When a gate stack of 3.2 nm HfO2 on 1.6 nm SiO2 with isolated Zr dopants in the HfO2 is calculated with VASP (HSE06 single points, Freysoldt), the E_binding is 0.000 eV, the log10 threshold voltage drift (mV) is -0.557, the log10 of the gate leakage current density in A/cm² is -4.99 and the log10 RTS noise [µV] is 2.29.